Calculated properties

compound; symmetry; functional; result
CsTl2MnBr5; I4/mcm; r²SCAN+U+rVV10; electron effective mass 0.97 m_e
niobium selenide (Nb2Se3); P3m1, No. 156; r²SCAN+rVV10; "reflectance (450 nm) 43 %; reflectance (550 nm) 38 %; reflectance (633 nm) 38 %; reflectance (650 nm) 38 %"
SrLa2Ni; R3m; DFT-r2SCAN; magnetic moment 0.2 μB/atom
Li2Cu2O(SO4)2; P42, No. 77; r²SCAN shifted to the HSE06 gap; "refractive index at long wavelengths 1.69; electronic permittivity 2.86; refractive index at 589 nm 1.73; birefringence at long wavelengths 0.124; birefringence at 589 nm 0.158; Abbe number 24"
rubidium gold iodide (Rb2AuI5); I4mm, No. 107; DFT-HSE06; calculated band gap 0.8 eV
EuB6; Pm-3m; DFT-r2SCAN; "permittivity at 633 nm (ε1) 6.3; permittivity at 633 nm (ε2) 2.5"
lanthanum ytterbium osmium silicide (LaYbOs2Si2); P4mm, No. 99; DFT-r2SCAN; "interband ε2 (0.5 eV) 55; interband ε2 (0.75 eV) 20; interband ε2 (1 eV) 20; interband ε2 (1.25 eV) 21; interband ε2 (1.5 eV) 18; interband ε2 (2 eV) 14"
Se2Br; C2/m, No. 12; r²SCAN+rVV10 shifted to the HSE06 gap; "calculated onset above band gap 0.56 eV; onset of direct absorption at 10 per μm 2.50 eV; direct absorption at 589 nm 3.3 per μm; efficiency of an ideal solar cell 0.5 μm thick by direct absorption 17.2 %"
Mn3Ga2Cr12Se24; I-4m2; DFT-r2SCAN; "mean Bader charge (Mn) 1.15 e; mean Bader charge (Ga) 1.09 e; mean Bader charge (Cr) 1.27 e; mean Bader charge (Se) -0.87 e"
CaMgP2O7; P-1, No. 2; DFT-HSE06; "calculated least direct gap 7.22 eV; calculated band gap with spin-orbit coupling 7.22 eV"
Mn3O4F2; P21/c, No. 14; r²SCAN+U; "electron density of states mass 2.1 m_e; effective density of conduction states at 300 K 7.8e+19 per cm³; distance to the next conduction band of its spin 0.00 eV; distance to the conduction bottom of the other spin 1.76 eV; hole mass 3.8 m_e; hole density of states mass 3.3 m_e"
zinc nickel vanadium oxide (Zn2NiV3O8); C2, No. 5; r²SCAN+U; electron mass (normal to the bc plane) 7.4 m_e